Computed values

low quartz (silicon dioxide), point defect H_i, in the lowest-energy configuration along its migration path; DFT-PBEsol (remark: not checked against measurements); Ω_rel for q = +1 with EF at the valence-band maximum: -2.7 Å3; defect relaxation volume in charge state +1 at EF = E_CBM: 9.8 Å3
atomic F adsorbed on Si-terminated Mo5Si3(110); detailed balance with unit sticking on rev-vdW-DF2 (remark: this method missed its lab check on binding energies); log10(kd/s⁻¹) for desorption at 200 °C: -38.6; log10(kd/s⁻¹) for desorption at 300 °C: -29.4; log10(kd/s⁻¹) for desorption at 400 °C: -22.9
H-terminated GaN(0001) apart from the reaction site, reaction InCH3(g) + NH2* → NH(InH(CH3))* (insertion in a surface bond) at a surface Ga atom, H-covered to 0.75 monolayer, next to an H-covered Ga, 1.05 nm² periodic surface cell; HSE06-D3(BJ)//r2SCAN+rVV10 (remark: not checked against measurements; the surface rearranged as it relaxed); ΔE‡ (from the adsorbed state): 3.13 eV; transition state energy with respect to the isolated reactants: 0.32 eV; barrier for the reverse reaction: 1.84 eV
the second transition state in the aqueous cleavage of the Ge-H bond of Ge(OH)3-H by HF, 3 further explicit waters, etchant at 1 mol/L, associative path; at this point: Ge-H breaks and H transfer; ωB97M-V/SMD//B3LYP-D4; WBI of the Ge–H bond to the leaving group: 0.26; IAO partial charge of the central Ge: 1.74 e; partial charge on the leaving hydrogen from intrinsic atomic orbital analysis: -0.16 e
Mo substituting for Si at the coincidence interface of tetragonal MoSi2(110) with Ru(0001), one antisite atom in 1.24 nm², cells matched 7:19 at the surfaces, in-plane twist 4.2°, Ru strains 1.6% and 1.3%; DFT-PBEsol (remark: not checked against measurements; an idealized interface, with no sites tried inside the Ru); ΔE_seg for the lowest-energy segregation site, bulk MoSi2 substitutional reference (negative = attractive): -2.81 eV
4H-SiC [P63mc], Hf migration by the interstitial mechanism, path: the lowest for long-range travel within one plane, charge +4; DFT (r2SCAN) (remark: a rival form or path lies close; not checked against measurements); migration barrier at a hydrostatic volumetric strain of -1.5%: 2.416 eV; migration barrier at a hydrostatic volumetric strain of +1.5%: 2.344 eV; activation energy for migration under -2% biaxial strain in the (001) plane: 1.657 eV; activation energy for migration under +2% biaxial strain in the (001) plane: 2.996 eV; lowest migration barrier over all orientations with uniaxial stress along [100] giving -1% strain: 2.210 eV; lowest migration barrier over all orientations with uniaxial stress along [100] giving +1% strain: 2.485 eV
reduced-density amorphous InGaZnO4 (ρ = 5.53 g cm⁻³), In atom (with a share of the trapped electrons; neighbours O at 2.12, 2.26, 2.29 and 2.48 Å; nearest metal In at 2.89 Å; 1.85 Å from the defect) at an O vacancy (charge 0; the missing O was bonded to 2 In and 1 Ga; nearest metals In at 1.9 Å, In at 2.0 Å, Ga at 2.9 Å, Zn at 3.9 Å and Zn at 4.0 Å); LAK on r2SCAN geometries (remark: such values missed their lab check, which had only other elements; a learned potential made the glass; the sign means little, as η is near 1); ¹¹⁵In quadrupolar coupling constant C_Q: 311 MHz; EFG asymmetry parameter η: 0.96
gas-phase dissociative ionization e⁻ + InMe(PH3) → In(PH3)⁺ + CH3 + 2 e⁻; CCSD(T)//ωB97X-D3(BJ) (remark: not checked against measurements); thermochemical threshold at 0 K: 7.46 eV